When a neutral rhodium interstitial (Rh$_\text{i}$) in Rh$_2$As (Fm$\bar{3}$m) (24-atom supercell, As-rich conditions) is calculated with PET-OMat-S (machine-learned potential), the defect formation energy is 2.96 eV. When neutral antisite magnesium on the cadmium sublattice (Mg$_\text{Cd}$) in MgCdSn$_2$O$_6$ (R3) (40-atom supercell, elemental reference states) is calculated with DFT (PBE), the defect formation energy is -3.11 eV. When a neutral C-on-Si antisite in 2H-SiC (P63mc) (36-atom cell, C-rich) is calculated with PBEsol+D3(BJ), the defect formation energy is 2.94 eV. We ran PET-OMat-S (machine-learned potential) on neutral antisite gallium on the indium sublattice (Ga$_\text{In}$) in InGa$_2$AlO$_6$ (R3) (40-atom supercell, elemental reference states) and found that its defect formation energy is -0.60 eV. We ran PBE+D3(BJ) on a neutral Hf vacancy (site 1 of 2) in Hf3Zr2Se10 (P-3m1) (45-atom cell, from the pure elements) and found that its defect formation energy is 7.23 eV. We ran PBE+D3(BJ) on a neutral sulfur vacancy (V$_\text{S}$) (site 3 of 3) in WMo$_3$S$_3$Se$_5$ (P3m1) (36-atom supercell, elemental reference states) and found that its defect formation energy is 3.47 eV. We ran DFT-LDA on a neutral carbon interstitial (C$_\text{i}$) in cubic ReO$_3$ (32-atom supercell, Re-rich conditions) (remark: doubtful: it includes the strain energy of another functional's geometry) and found that its defect formation energy is 3.50 eV. We ran SevenNet-0 (machine-learned potential) on a neutral Si vacancy (next to 2 Ge and 2 Sn) in SnGeSi4 (P21) (24-atom cell, from the pure elements) and found that its defect formation energy is 0.77 eV. When a neutral gold vacancy (V$_\text{Au}$) (16-fold site) in CaAu$_5$ (F$\bar{4}$3m) (24-atom supercell, Ca-rich conditions) is calculated with DFT (PBE) (remark: doubtful: it includes the strain energy of another functional's geometry), the defect formation energy is 0.53 eV. When a neutral tellurium vacancy (V$_\text{Te}$) (site 4 of 9) in BiSb$_5$Te$_9$ (P1) (30-atom supercell, elemental reference states) is calculated with revPBE+D3(BJ) (remark: doubtful: it includes the strain energy of another functional's geometry), the defect formation energy is 1.98 eV. We ran DFT-LDA on a neutral cadmium interstitial (Cd$_\text{i}$) in spinel CdAl$_2$Se$_4$ (28-atom supercell, elemental reference states) (remark: doubtful: it includes the strain energy of another functional's geometry) and found that its defect formation energy is 1.89 eV. We ran DFT-LDA on a neutral Ge vacancy (site 1 of 5) in Ge7C (C2/m) (32-atom cell, C-rich) (remark: doubtful: it includes the strain energy of another functional's geometry) and found that its defect formation energy is 2.45 eV. When a neutral S vacancy in a sheet of WSSe (36-atom cell, from the pure elements) is calculated with DFT (PBE) (remark: doubtful: it includes the strain energy of another functional's geometry), the defect formation energy is 3.04 eV. When a neutral Zr-on-Hf antisite (site 3 of 3) in ZrHf3O8 (Pmmm) (24-atom cell, from the pure elements) is calculated with PW91 (remark: doubtful: it includes the strain energy of another functional's geometry), the defect formation energy is 0.11 eV. We ran r2SCAN meta-GGA on a neutral mercury vacancy (V$_\text{Hg}$) in CdHgZn$_2$S$_4$ (P3m1) (32-atom supercell, elemental reference states) (remark: doubtful: it includes the strain energy of another functional's geometry) and found that its defect formation energy is 2.27 eV. We ran DFT-LDA on a neutral Ge vacancy (site 1 of 2) in CdZnGe2O6 (R3) (40-atom cell, from the pure elements) (remark: doubtful: it includes the strain energy of another functional's geometry) and found that its defect formation energy is 10.44 eV. We ran DFT-LDA on a neutral B vacancy in AlB2P3 (Cmc21) (72-atom cell, from the pure elements) (remark: doubtful: it includes the strain energy of another functional's geometry) and found that its defect formation energy is 3.49 eV. When neutral antisite sulfur on the selenium sublattice (S$_\text{Se}$) in a sheet of Ga$_2$SeS (36-atom supercell, elemental reference states) is calculated with PW91 (remark: doubtful: it includes the strain energy of another functional's geometry), the defect formation energy is -0.24 eV. When neutral antisite gallium on the aluminum sublattice (Ga$_\text{Al}$) in Ga$_3$AlN$_4$ (P3m1) (32-atom supercell, elemental reference states) is calculated with PET-OMat-S (machine-learned potential), the defect formation energy is 1.85 eV. When a neutral hydrogen interstitial (H$_\text{i}$) in W$_4$MoS$_{10}$ (Cm) (30-atom supercell, elemental reference states) is calculated with DFT-LDA (remark: doubtful: it includes the strain energy of another functional's geometry), the defect formation energy is 1.36 eV. We ran r2SCAN meta-GGA on a neutral gold vacancy (V$_\text{Au}$) in AuSn$_4$ (C2/c) (30-atom supercell, Au-rich conditions) and found that its defect formation energy is 0.94 eV. We ran PET-OMat-S (machine-learned potential) on a neutral Ni vacancy in CoNiCuAl (I-4m2) (32-atom cell, from the pure elements) and found that its defect formation energy is 1.26 eV. We ran PBE+D3(BJ) on a neutral silicon vacancy (V$_\text{Si}$) in Ge$_3$Si$_3$N$_8$ (R$\bar{3}$m) (28-atom supercell, elemental reference states) (remark: doubtful: it includes the strain energy of another functional's geometry) and found that its defect formation energy is 9.85 eV. When a neutral F vacancy (1-fold site) in PbF4 (I4/mmm) (25-atom cell, Pb-rich) is calculated with DFT-LDA (remark: doubtful: it includes the strain energy of another functional's geometry), the defect formation energy is -0.58 eV. We ran BLYP on a neutral Sn interstitial in AuSn2 (Fm-3m) (24-atom cell, Sn-rich) (remark: doubtful: it includes the strain energy of another functional's geometry) and found that its defect formation energy is 3.29 eV. When a neutral titanium vacancy (V$_\text{Ti}$) (site 1 of 3) in Ti$_4$Pt$_4$Ge$_3$Si (Amm2) (24-atom supercell, elemental reference states) is calculated with DFT (PBE) (remark: doubtful: it includes the strain energy of another functional's geometry), the defect formation energy is 3.93 eV. We ran DFT (PBE) on a neutral Si vacancy (site 4 of 4) in Si (I-43m) (46-atom cell, from the pure elements) and found that its defect formation energy is 3.25 eV. When neutral antisite phosphorus on the arsenic sublattice (P$_\text{As}$) (next to 4 In) in In$_4$GaP$_3$As$_2$ (Cm) (30-atom supercell, elemental reference states) is calculated with MACE-MPA-0+D3(BJ) (machine-learned potential), the defect formation energy is -0.10 eV. When a neutral Al interstitial in dhcp Al (P63/mmc) (48-atom cell, from the pure elements) is calculated with DFT (PBE), the defect formation energy is 2.72 eV. When a neutral carbon vacancy (V$_\text{C}$) (next to 4 Si) in SnSi$_4$C$_3$Ge$_2$ (Cm) (30-atom supercell, elemental reference states) is calculated with PET-OMat-S (machine-learned potential), the defect formation energy is -1.43 eV. We ran r²SCAN+rVV10 on a neutral arsenic vacancy (V$_\text{As}$) in Cu$_2$As (P4/nmm) (24-atom supercell, Cu-rich conditions) (remark: doubtful: it includes the strain energy of another functional's geometry) and found that its defect formation energy is 1.49 eV. When a neutral nitrogen interstitial (N$_\text{i}$) in ZnSiN$_2$ (R3m) (28-atom supercell, elemental reference states) is calculated with SevenNet-l3i5 (machine-learned potential), the defect formation energy is 2.28 eV.